Q: What does r2SCAN+rVV10 with HSE06 band edges give for HfS2 on SiH?
A: The conduction-band offset (HfS₂ minus SiH) is -2.252 eV.

Task: estimate the r2SCAN+rVV10 with HSE06 band edges result for monolayer W₀.₇₅Mo₀.₂₅Te₂ stacked on monolayer MoSeS.
Answer: conduction-band offset (W0.75Mo0.25Te2 minus MoSeS) 0.656 eV

Task: estimate the r2SCAN+rVV10 with HSE06 band edges result for monolayer WS₂ stacked on monolayer PtTe₂.
Answer: conduction-band offset (WS₂ minus PtTe₂) 0.138 eV

Q: What does r2SCAN+rVV10 with HSE06 band edges give for SbI3 on In2Se3-tet?
A: The conduction-band offset (SbI₃ minus In₂Se₃-tet) is -0.034 eV.

Q: What does r2SCAN+rVV10 with HSE06 band edges give for monolayer WTe₂ stacked on monolayer MoTeS (remark: unreliable, as it has next to no gap)?
A: The conduction-band offset (WTe₂ minus MoTeS) is 1.005 eV.

Task: estimate the r2SCAN+rVV10 with HSE06 band edges result for monolayer ZrSeS stacked on monolayer MoTeS.
Answer: conduction-band offset (ZrSeS minus MoTeS) -0.116 eV

Task: estimate the r2SCAN+rVV10 with HSE06 band edges result for MoTe2 on arsenene.
Answer: conduction-band offset (MoTe₂ minus arsenene) -0.171 eV

Q: What does r2SCAN+rVV10 with HSE06 band edges give for WTe2 on HfSe2 (remark: unreliable, as it has next to no gap)?
A: The conduction-band offset (WTe₂ minus HfSe₂) is 1.067 eV.